rigid-ion Morse (force field) predicts that ordered Ge₀.₅Sn₀.₅O₂ in Pmn2₁ has a volume per atom of 10.6 Å³/atom.

DFT (PBE) predicts that Ru₂FeSi (ruthenium iron silicide) in Fm3̄m (remark: doubtful) has a heat of formation of -0.34 eV/atom.

DFT (r2SCAN) gives TaNbO₅ (tantalum niobium oxide) in Pm (P = 4.5 GPa) a theoretical minimum direct band gap of 3.069 eV.

WC predicts that InGa3P4 in P3m1 has a conduction-band effective mass of 0.15 m_e.

DFT (LDA) predicts that Li2Cl3 in R-3c has a density of states within about 0.2 eV of the Fermi energy of 0.685 states/eV per atom.

PET-MAD-S 1.6 (machine-learned potential) predicts that W₂MoO₉ (tungsten molybdenum oxide) in Cmmm (remark: without LO-TO splitting) has a highest phonon wavenumber at q = 0 (without LO–TO splitting) of 928 cm-1.

DFT (r2SCAN) predicts that Zr₄AgCu intermetallic in C2/m has a density of states within about 0.2 eV of the Fermi energy of 0.608 states/eV per atom.

DFT (PBE) predicts that MgScGaSnN₄ in Pm (+3.6% equibiaxial strain in (100)) has a volume per atom of 14.2 Å³/atom.

DFT (LDA) predicts that Pb2ZrSnO6 in Amm2 has a harmonic mean of the directional hole effective masses of 0.640 m_e.

MACE-MPA-0 (machine-learned potential) gives K₂MgSnO₄ (potassium magnesium tin oxide) in F4̄3m a volume per atom of 22.3 Å³/atom.

PET-OMat-S (machine-learned potential) predicts that CaMnO₃ (calcium manganese oxide) in R3̄ (remark: without LO-TO splitting) has a highest phonon wavenumber at q = 0 (without LO–TO splitting) of 630 cm-1.

DFT (LDA) predicts that CaF2-type CoSi₂ (-1% equibiaxial strain in (111)) has a lowest Γ-point phonon frequency excluding acoustic modes (imaginary reported as negative) of 349.1 cm-1.

PBE0 gives In2GaAs3 in P3m1 (P3m1 order with 17% unlike pairs) (remark: doubtful: the cells may be in different spin or electronic states, so their differences needn't come from the stated change) a theoretical minimum direct band gap of 0.819 eV.

DFT (PBE) predicts that Co3Cu3Sb2 in P-4m2 has a net magnetization of 0.33 Bohr magnetons per atom.

HSE06@PBE gives Si₂GeO₆ in C222 (P = 5 GPa) a theoretical minimum direct band gap of 6.861 eV.

vdW-DF-C09 gives B2 CdAg a density of states within about 0.2 eV of the Fermi energy of 0.246 states/eV per atom, an average vF of 14.85 10⁵ m/s, an arithmetic mean of the Voigt and Reuss shear moduli of 27.44 GPa, a Young's modulus E in the Hill approximation of 75.58 GPa, an elastic constant C11 of 109.9 GPa and an elastic constant C12 of 99.07 GPa.

DFT (PBEsol) predicts that CuInSe2 in P3m1 (+2% biaxial strain in the (0001) plane, other dimensions held) has a lowest Γ-point phonon frequency excluding acoustic modes (imaginary reported as negative) of 35.80 cm-1.

Stillinger-Weber (force field) gives Cd4SeTe3 in P3m1 a volume per atom of 32.3 Å³/atom.

MS2 predicts that an atomically thin sheet of ordered W₀.₅Mo₀.₅STe (biaxially strained in plane by +4%) (remark: doubtful) has an electron affinity of 5.20 eV.

DFT (PBEsol) predicts that B₁₂GeC₂ in Cm (+1.2% strain applied along the [001] axis) (remark: doubtful) has a harmonic mean of the directional hole effective masses of 0.678 m_e.

DFT (PBE) predicts that Sr₂GaTaO₆ (strontium gallium tantalum oxide) in I4/m (+1% (001) biaxial strain, out-of-plane dimension fixed) has a ⟨dNN⟩ of 2.139 Å, a min. O–1NN distance of 2.001 Å and a maximum first-shell O–neighbour separation r_max of 2.035 Å.

PBEsol+SOC predicts that a sheet of InGaS3 (remark: doubtful) has an electron affinity of 6.05 eV.

DFT (PBEsol) predicts that RuNi₃CuAl₅ intermetallic in P4mm (+1.2% shear deformation between [100] and [001]) has a density of states within about 0.2 eV of the Fermi energy of 0.329 states/eV per atom, a ΔE vs. the undeformed cell of 0.594 meV atom⁻¹ and a shear stress σs of 1.323 GPa.

DFT (PBE) predicts that TiAl2 in Cmmm (-1% uniaxial strain along [010]) has a lowest Γ-point phonon frequency excluding acoustic modes (imaginary reported as negative) of 216.6 cm-1.